First-principles data

Calculations on GaCl3 adsorbed on a full inhibitor layer of aniline (bound by aniline → C6H6N* + ½ H2; 4.5 per nm²) on pristine (100) surface of TiN (1.78 nm² cell) with r2SCAN+rVV10 (remark: its electronic state is in doubt) yield a nearest-neighbor distance from the molecule's Ga to inhibitor C of 2.17 Å, a height of the precursor's Ga relative to the undisturbed layer's topmost non-H atom of 1.7 Å and a net Bader charge on the adsorbed molecule of -0.27 e.